## Mg6ZnIn2 (P-62m), neutral Mg vacancy (V_Mg) (12-fold site), periodic cell with 27 atoms
HSEsol results
density of states within about 0.4 eV of the Fermi level: 0.357 states/eV per atom

## CoPdNi3 (Cm)
r2SCAN meta-GGA results
density of states within about 0.4 eV of the Fermi level: 1.091 states/eV per atom
spin polarisation near the Fermi level: -71.01 %
largest spin moment on one atom: 1.950 μB

## ScTe3, neutral Sc vacancy (V_Sc) in a sheet, periodic cell with 32 atoms
r²SCAN+SOC results
remark: doubtful
density of states within about 0.4 eV of the Fermi level: 0.397 states/eV per atom

## Ga5AlSn (P4/mmm), neutral Ga-on-Sn antisite, 28-atom cell
DFT-LDA results
density of states within about 0.4 eV of the Fermi level: 0.407 states/eV per atom

## Fe4Co3Ni3 (Pm)
r2SCAN meta-GGA results
density of states within about 0.4 eV of the Fermi level: 0.808 states/eV per atom
spin polarisation near the Fermi level: -68.01 %
largest spin moment on one atom: 2.958 μB

## Cs4NiO4 (C2/m)
optPBE-vdW results
density of states within about 0.4 eV of the Fermi level: 0.662 states/eV per atom
spin polarisation near the Fermi level: -76.61 %
largest spin moment on one atom: 0.851 μB

## VPt2S6 (P-3m1)
rVV10 results
density of states within about 0.4 eV of the Fermi level: 0.370 states/eV per atom
spin polarisation near the Fermi level: 70.08 %
largest spin moment on one atom: 1.223 μB

## PdPt7Zn3 (Cm)
DFT (PBEsol) results
density of states within about 0.4 eV of the Fermi level: 0.805 states/eV per atom
energy of mixing from Pd8Zn3 and Pt8Zn3 in the C2/m structure: -5.340 meV/atom

## In5Bi2Te (Fmm2)
MS0 results
density of states within about 0.4 eV of the Fermi level: 0.434 states/eV per atom

## Zr3CN2 (P-6m2), neutral Zr vacancy (V_Zr) (site 3 of 4), periodic cell with 36 atoms
HSE06 hybrid DFT results
density of states within about 0.4 eV of the Fermi level: 0.238 states/eV per atom

## Hf2Zn3Ga (Pmm2)
HSE12s results
density of states within about 0.4 eV of the Fermi level: 0.352 states/eV per atom

## B2 TiRu (Pm-3m), Sc substitutional on Ru (Sc_Ru), 6.25% Sc-doped
r2SCAN meta-GGA results
density of states within about 0.4 eV of the Fermi level: 0.411 states/eV per atom